[RPBE//rev-vdW-DF2] CH2C(C)C(C)CH(ads) → CH2CC(ads) + CHCC(ads) on Ru(10-11) (remark: not checked against measurements): reaction energy (each species adsorbed separately) = -0.28 eV